Calculated properties

Crystal; System; Theory; Remark; Result
Rh(acac)(cod) adsorbed on Rh(111) precovered with 10.2 H per nm²; 1.57 nm² cell, acac: acetylacetonate, cod: 1,5-cyclooctadiene; optB88-vdW//rev-vdW-DF2; the same calculation in rev-vdW-DF2 missed its lab check on clean surfaces; "adsorption energy (negative if bound) -2.42 eV; change in adsorption energy from the clean surface (positive if weaker) 0.32 eV"
(2×2)-O_hcp/Ru(0001) at θ_O = 0.25; Si atom (bonded to C and 3 Cl) of intact adsorbed Si(nPr)Cl3, adsorbate coverage of 0.99 per nm²; PBEsol ΔSCF on r²SCAN+rVV10 geometries; "not checked against measurements; at best metastable, as a reacted form is lower"; core-level Si 2p3/2 binding-energy shift (relative to Si bonded to C and 3 Cl in gaseous Si(nPr)Cl3, after adding the adsorbate-free surface's work function) -0.95 eV
dissociative electron attachment to gas-phase GeCl₂(OH)₂ producing GeCl₂(OH)⁻ and OH; -; CCSD(T)//ωB97X-D3(BJ); not checked against measurements; thermochemical threshold energy at 0 K 0.84 eV
amorphous InGaZnO4 of low density (5.53 g/cm³); Ga atom (bonded to 4 O at 1.83 to 1.96 Å), defect-free, quenched sample 8; LAK on r²SCAN geometries; "such values missed their lab check; a learned potential made the glass"; quadrupole coupling C_Q of ⁷¹Ga 22.3 MHz
a-SiO₂ terminated by OH at an areal density of 4.1 nm⁻²; "band of the O-H stretch of hydrogen-bonded OH bonded to Si (the higher in wavenumber of 2 such; one mode per cell) at the reacting site before the step O-H* + SiMe2(NMe2)2 → O-SiMe(NMe2)2* + CH4, 1.5 nm² per periodic cell"; r²SCAN+rVV10; "not checked against measurements; one small patch, and a learned potential made the glass"; infrared intensity (per cell, field normal to the surface) 12 km/mol
(2×1)-reconstructed Si(100) carrying one Cl on every dimer atom; "etch step (*Ge)2(*SiCl)SiCl → the surface without it + SiCl2(g) (SiCl2 leaving, with its neighbour's Cl; Ge in place of two of the site's Si neighbours), 1.18 nm² slab cell"; transition-state theory on rev-vdW-DF2//r²SCAN+rVV10; "r2SCAN+rVV10 missed its lab check on barriers; for the first to leave a perfect terrace; the products lie above the transition state; the saddle may be that of another motion"; "log10 of the rate constant of crossing the barrier in s⁻¹ (25 °C) -51.6; log10 of the rate constant of crossing the barrier in s⁻¹ (250 °C) -22.9; log10 of the rate constant of crossing the barrier in s⁻¹ (600 °C) -7.6"
amorphous oxide with a metal composition of In:Ga:Zn = 1:4:1; Ga atom (bonded to 4 O at 1.85 to 1.89 Å), sample 2, generated by quenching, no defect introduced; r²SCAN with semicore states; "such values missed their lab check; a learned potential made the glass"; quadrupole coupling C_Q of ⁷¹Ga -8.8 MHz
4H-SiC; complex of a carbon interstitial and a titanium-on-silicon substitution, 4H polytype, charge -2, Cs symmetry, local vibrational mode: the 2nd highest of 2, mainly a stretch of Si-C; DFT-r2SCAN; -; "share of the mode's kinetic energy (on the defect's C) 0.39; share of the mode's kinetic energy (on a C 1.46 Å from the defect's C) 0.38; share of the mode's kinetic energy (on a nearby Si) 0.08; share of the mode's kinetic energy (on a Si 1.73 Å from the defect's C) 0.07; angle of the motion from the c axis (for the defect's C) 68 degrees"